Simulation summary

monoclinic hafnium(IV) oxide [P2$_1$/c], substitutional N on the O site paired with a Cu interstitial (N$_{O}$–Cu$_{i}$), charge +1, spin 1/2, on the O site with 3 Hf at a mean 2.08 Å, about C1 symmetry, nucleus: Hf with 6 O at 2.05 to 2.25 Å, 1 N at 2.10 Å and 1 Cu at 2.52 Å, 2.52 Å from the atom with the most spin
functional: DFT-HSE06
net spin on the atom (in its Voronoi cell): 0.000 electrons
net d spin on the atom (in its PAW sphere): 0.001 electrons

4H-SiC [P63mc], interstitial Si, 4H polytype, charge +1, spin 1/2, about C1 symmetry, nucleus: Si with 4 C at 1.87 to 1.89 Å, 2.93 Å from the atom with the most spin
functional: DFT-HSE06
remark: this charge is never the stable one; probably depends on the cell's size; sensitive to the k-mesh
net spin on the atom (in its Voronoi cell): 0.028 electrons
net s spin on the atom (in its PAW sphere): 0.004 electrons
net p spin on the atom (in its PAW sphere): 0.004 electrons
net d spin on the atom (in its PAW sphere): 0.004 electrons

alpha-aluminum(III) oxide, substitutional Pd on the Al site (PdAl), charge -1, spin 1, about C3 symmetry, nucleus: O with 4 Al at 1.82 to 2.01 Å, 4.22 Å from the atom with the most spin, mean of 3 alike
functional: r2SCAN on HSE06 geometries
net spin on the atom (in its Voronoi cell): 0.006 electrons

baddeleyite (zirconium(IV) oxide), substitutional Ca on the Zr site paired with substitutional Ti on the Zr site (CaZr–TiZr), charge -1, spin 1/2, about C1 symmetry, nucleus: Ti with 6 O at 1.84 to 2.15 Å, part of the defect, 2.83 Å from the atom with the most spin
functional: r2SCAN on HSE06 geometries
remark: this charge is never the stable one
net spin on the atom (in its Voronoi cell): -0.021 electrons

MgO [Fm-3m], Re on Mg's site, charge +1, spin 1, about D4h symmetry, nucleus: Mg with 6 O at 2.06 to 2.15 Å, 3.02 Å from the atom with the most spin, mean of 8 alike
functional: PBEsol on HSE06 geometries
net spin on the atom (in its Voronoi cell): 0.005 electrons

zinc-blende Si$_{0.5}$Ge$_{0.5}$ [F$\bar{4}$3m], substitutional Nb on the Si site (NbSi), an ordered alloy, charge 0, spin 1/2, about D2d symmetry, nucleus: Nb with 4 Ge at 2.54 Å, part of the defect and with the most spin
functional: DD-PBE0 on HSE06 geometries
net spin on the atom (in its Voronoi cell): 0.836 electrons

zinc-blende indium monophosphide [F$\bar{4}$3m], In-on-P antisite defect (InP), charge +1, spin 3/2, about Td symmetry, nucleus: In with 4 In at 2.84 to 2.85 Å, part of the defect and with the most spin
functional: PBEsol on HSE06 geometries
net spin on the atom (in its Voronoi cell): 0.797 electrons

wurtzite aluminium nitride [P6$_3$mc], substitutional Ca on the Al site paired with substitutional Zr on the Al site (CaAl–ZrAl), charge +1, spin 1/2, about C1 symmetry, nucleus: Ca with 5 N at 2.16 to 2.76 Å, part of the defect, 2.19 Å from the atom with the most spin
functional: PBEsol on HSE06 geometries
net spin on the atom (in its Voronoi cell): 0.046 electrons

zinc-blende gallium monophosphide [F$\bar{4}$3m], Ga-on-P antisite defect (GaP), charge -1, spin 1/2, about Cs symmetry, nucleus: P with 4 Ga at 2.36 to 2.37 Å, 3.9 Å from the atom with the most spin, mean of 2 alike
functional: DD-PBE0 on HSE06 geometries
net spin on the atom (in its Voronoi cell): 0.054 electrons

tetragonal rutile tin(IV) oxide, substitutional Ir on the Sn site (IrSn), charge +1, spin 1, about D2h symmetry, nucleus: Ir with 6 O at 1.94 to 1.97 Å, part of the defect and with the most spin
functional: r2SCAN on HSE06 geometries
net spin on the atom (in its Voronoi cell): 1.130 electrons

wurtzite gallium mononitride, substitutional Fe on the Ga site paired with substitutional Li on the Ga site (FeGa–LiGa), charge 0, spin 5/2, about C1 symmetry, nucleus: Fe with 4 N at 1.85 to 1.95 Å, part of the defect and with the most spin
functional: DD-PBE0 on HSE06 geometries
remark: the ground state is unsure; may be spin-contaminated
net spin on the atom (in its Voronoi cell): 3.684 electrons

diamond-cubic germanium, Pt at a substitutional site (PtGe), at the measured lattice, charge +1, spin 1/2, about C3v symmetry, nucleus: Ge with 1 Pt at 2.41 Å and 3 Ge at 2.46 Å, 2.41 Å from the atom with the most spin
functional: PBEsol on HSE06 geometries
remark: sensitive to the k-mesh
net spin on the atom (in its Voronoi cell): 0.153 electrons

elemental silicon-I, Ti interstitial (Ti$_{i}$), charge 0, spin 1, about C3v symmetry, nucleus: Si with 4 Si at 2.33 to 2.44 Å and 1 Ti at 2.43 Å, 2.43 Å from the atom with the most spin
functional: DD-PBE0 on HSE06 geometries
remark: the ground state is unsure
net spin on the atom (in its Voronoi cell): 0.032 electrons

beta-trisilicon tetranitride, substitutional Al on the Si site paired with a Si-on-N antisite defect (AlSi–SiN), charge +1, spin 1/2, on the N site with 3 Si at a mean 1.73 Å, about C1 symmetry, nucleus: Si with 4 N at 1.71 to 1.76 Å, 4.13 Å from the atom with the most spin
functional: r2SCAN on HSE06 geometries
remark: this charge is never the stable one
net spin on the atom (in its Voronoi cell): 0.008 electrons

hexagonal La2O3 [P-3m1], Y on La's site next to interstitial O, charge -1, spin 1/2, about Cs symmetry, nucleus: La with 7 O at 2.38 to 2.84 Å, 3.55 Å from the atom with the most spin, mean of 2 alike
functional: DFT-HSE06
remark: this charge is never the stable one
net spin on the atom (in its Voronoi cell): -0.003 electrons
net d spin on the atom (in its PAW sphere): -0.002 electrons
net f spin on the atom (in its PAW sphere): -0.001 electrons

α-quartz silicon(IV) oxide [P3$_2$21], substitutional As on the Si site paired with substitutional Zr on the Si site (AsSi–ZrSi), charge 0, spin 1/2, about C1 symmetry, nucleus: Si with 4 O at 1.61 to 1.63 Å, 3.11 Å from the atom with the most spin
functional: r2SCAN on HSE06 geometries
remark: this charge is never the stable one
net spin on the atom (in its Voronoi cell): 0.009 electrons

zinc-blende gallium monoarsenide [F$\bar{4}$3m], substitutional Cr on the Ga site (CrGa), charge 0, spin 3/2, about C3v symmetry, nucleus: As with 4 Ga at 2.45 to 2.46 Å, 6.18 Å from the atom with the most spin, mean of 6 alike
functional: DD-PBE0 on HSE06 geometries
net spin on the atom (in its Voronoi cell): -0.015 electrons

ZrSiO4 [I41/amd], Y on Zr's site next to Y on Zr's site, charge -1, spin 1/2, about Cs symmetry, nucleus: Si with 4 O at 1.58 to 1.68 Å, 1.68 Å from the atom with the most spin
functional: DD-PBE0 on HSE06 geometries
net spin on the atom (in its Voronoi cell): -0.013 electrons

sinoite (disilicon dinitride oxide), substitutional Co on the Si site (CoSi), charge 0, spin 5/2, about C1 symmetry, nucleus: N with 2 Si at 1.71 to 1.72 Å and 1 Co at 1.84 Å, 1.84 Å from the atom with the most spin
functional: r2SCAN on HSE06 geometries
net spin on the atom (in its Voronoi cell): 0.427 electrons

cubic yttrium sesquioxide [Ia$\bar{3}$], substitutional Bi on the Y site (BiY), charge +1, spin 1/2, on the Y site with 6 O at a mean 2.28 Å, about S6 symmetry, nucleus: Y with 6 O at 2.22 to 2.37 Å, 3.55 Å from the atom with the most spin, mean of 6 alike
functional: DD-PBE0 on HSE06 geometries
remark: this charge is never the stable one
net spin on the atom (in its Voronoi cell): 0.002 electrons

boron nitride [F$\bar{4}$3m], substitutional Si on the B site paired with substitutional Si on the B site (SiB–SiB), charge +1, spin 1/2, about C2v symmetry, nucleus: Si with 4 N at 1.70 to 1.73 Å, part of the defect and with the most spin, mean of 2 alike
functional: DFT-HSE06
net spin on the atom (in its Voronoi cell): 0.215 electrons
net s spin on the atom (in its PAW sphere): 0.008 electrons
net p spin on the atom (in its PAW sphere): 0.059 electrons
net d spin on the atom (in its PAW sphere): 0.051 electrons